Calculated properties

TaMn4Rh [F-43m] by DFT-HSE06 -> lowest optical-branch frequency at the BZ center (negative for an imaginary mode) -110.8 1/cm
delafossite copper(I) gallium oxide [R-3m] by BEEF-vdW -> lowest optical-branch frequency at the BZ center (negative for an imaginary mode) 125.9 1/cm
Ga2BiAsO8 [Cmmm] by BEEF-vdW (remark: doubtful: differences from other cells or methods may come from unequal k-meshes, smearings or other settings) -> lowest optical-branch frequency at the BZ center (negative for an imaginary mode) 98.53 1/cm
lithium tetraselenophosphate (Li3PSe4) [I-42m] by r2SCAN+D3(BJ) -> lowest optical-branch frequency at the BZ center (negative for an imaginary mode) 54.51 1/cm, orientationally averaged electronic relative permittivity εr,∞ 4.747, directionally averaged long-wavelength refractive index 2.179, birefringence (ne − no) 0.081